According to r2SCAN and r2SCAN+rVV10, ZnIn2Se3S in P1 (remark: signs depend on the cell's orientation) has an electronic contribution to the electro-optic coefficient r63 of -3.09 pm/V, an electronic contribution to the electro-optic coefficient r52 of -3.10 pm/V, an electronic contribution to the electro-optic coefficient r41 of -3.10 pm/V, an electronic contribution to the electro-optic coefficient r53 of 0.26 pm/V, an electronic contribution to the electro-optic coefficient r31 of 0.29 pm/V and an electronic contribution to the electro-optic coefficient r13 of 0.06 pm/V.
According to r2SCAN+rVV10 and r2SCAN, Ga2 Se1 Te2 in Cc has a stiffness matrix element C46 of 0.5 GPa.
According to r2SCAN + SOC, electrons as charge carriers in Au1 O8 Rb1 S2 in P-1 (remark: The electrons are so heavy that they may hop rather than move in bands, which the calculation assumes) has a thermoelectric power at 300 K and a carrier density of 1e+18 cm⁻³ of -791 μV K⁻¹, a thermoelectric power at 300 K and a carrier density of 1e+19 cm⁻³ of -592 μV K⁻¹, a thermoelectric power at 300 K and a carrier density of 1e+20 cm⁻³ of -394 μV K⁻¹ and a thermoelectric power at 300 K and a carrier density of 1e+21 cm⁻³ of -193 μV K⁻¹.
According to r2SCAN, Bi1 O9 V3 in C2221 (remark: has imaginary modes) has a high-frequency dielectric constant of 4.41, a refractive index of 2.10, a refractive index anisotropy (Δn) of 0.094, a reflectance in the transparent region below the gap of 0.126, an electronic polarizability of 25.3 Å³ per formula unit and an ωLO,max of 1040 cm^-1.